crystal, symmetry, case, functional, RI at 589 nm (incl. excitons), measured
GeClBr, C2/m, -, HSE06+BSE, 2.465, -
PbGeGa₂F₁₀, C2, -, HSE06+BSE, 1.798, -
NbSeSH, R3m, -3% strain applied along the [112̄0] axis, HSE06+BSE, 3.760, -
AlGa₂N₃, P3m1, ε_biax = +2% in the (0001) plane, G0W0+BSE, 2.249, -
TaLuN₂O, P2₁/c, -, HSE06+BSE, 2.918, -
cadmium aluminate, Imma, -, HSE06+BSE, 1.895, -
Ba2BiTaO6, R-3, +2.4% shear strain between [1-100] and [0001], HSE06+BSE, 2.455, -
Ga₂SiGeO₆, P31m, under 9 GPa pressure, HSE06+BSE, 1.925, -
La2S2HF, P-6m2, -, HSE06+BSE, 2.667, -
BaIn2B2O7, Cmcm, -, HSE06+BSE, 1.895, -
CaZn2O3, Immm, on the lattice of SrZn2O3, HSE06+BSE, 2.160, -
PZO, P2₁/m, -, HSE06+BSE, 2.643, "PbZrO3 (Pbam): refractive index = 2.16 (at 589 nm, least principal value)"
InAlGa₄Sc₂O₁₂, C2, -, HSE06+BSE, 2.010, -
LiH₃NBr, P2₁, -, HSE06+BSE, 1.806, -
Zn₄BeMgS₆, Cm, -, G0W0+BSE, 2.410, -
AlYLa₂O₆, I4/m, -, HSE06+BSE, 2.110, -
MgAt₂, P3̄m1, -, HSE06+BSE, 2.571, -
perovskite KTO, -, sheared by +2.25% between the [110] and [001] axes, HSE06+BSE, 2.377, "unstrained KTaO3 (cubic perovskite, Pm-3m): refractive index = 2.24 (at 633 nm, 298 K)"
SrHOI, P6₃mc, -, HSE06+BSE, 2.037, -
corundum-type In2O3, R-3c, "-4.5% uniaxial strain along [1-100], other dimensions held", HSE06+BSE, 2.126, "unstrained In2O3 (cubic, Tl2O3 type, Ia-3): refractive index = 2.08 (at 589.3 nm)"
α-AgGaO2, R-3m, -0.8% uniaxial strain along [0001], HSE06+BSE, 2.507, -
gamma-Si3N4, Fd-3m, -, HSE06+BSE, 2.263, "Si3N4 (amorphous): refractive index = 2 (at 1060 nm, 298 K)"
SrNa₂Se₂, P3̄m1, ε_biax = -2% in the (112̄0) plane, HSE06+BSE, 2.467, -
YKO₂, P6₃/mmc, -, G0W0+BSE, 1.984, -